Crystal; Space group; Functional; Spin moment per Gd atom [μ_B]
Gd5Si3; P63/mcm; LDA; 7.05